First-principles data

amorphous HfO2 surface bearing 6.7 OH groups per nm², reaction MoOCl4 → MoOCl3* + Cl*, surface cell area 1.19 nm², p = 10 Pa by transition-state theory on r²SCAN+rVV10 (remark: this method missed its lab check on sticking probabilities; a lower path may exist; a proton moves first, over the path's highest saddle; one patch of a glass that a learned potential made; other bonds change too) => log10 k_r (reverse reaction, k_r in s⁻¹) at 250 °C 5.4, log10 of the probability of reaction per gas-surface collision at 250 °C -1.5